Simulation summary

[HSE06 hybrid DFT] sodium cadmium arsenide (Na4CdAs2) [R-3m, No. 166], (11-20) surface, 7.7 Å thin film: calculated minimum direct band gap = 0.777 eV
[HSE06 hybrid DFT] Sr-Ag-Sn compound Sr2Ag6Sn [P-3m1, No. 164], (11-20) surface, 11.9 Å thin film: density of states within about 0.2 eV of the Fermi energy = 0.315 states/eV per atom